First-principles data

We ran AM05 on C15 TaV2 (Fd-3m) and found that its spin magnetic moment of Ta is 0.00 μB and its spin magnetic moment of V is 0.00 μB.

We ran LDA on TaMn₂ Laves phase and found that its spin magnetic moment of Ta is 0.00 μB and its spin magnetic moment of Mn is 0.00 μB.

We ran BEEF-vdW on TaCl₃ (No. 12) and found that its spin magnetic moment of Ta is 0.00 μB.